Calculated properties

* CuPt-ordered GaAlAs₂: DFT-LDA lattice parameter along the a axis 3.985 Å, c-axis lattice parameter 19.51 Å, ρ 4.577 g/cm^3, mean nearest-neighbor separation 2.439 Å, shortest Ga–neighbor distance in the first coordination shell 2.442 Å, distance from Ga to its farthest first-shell neighbor 2.443 Å
* WMoS2Se2 [Pm], +2% biaxial strain in the (001) plane: PBE+D3(BJ) lattice parameter along the a axis 5.673 Å, lattice constant b 3.278 Å, c-axis lattice parameter 12.40 Å, ρ 7.230 g/cm^3, mean nearest-neighbor separation 2.459 Å, shortest S–neighbor distance in the first coordination shell 2.417 Å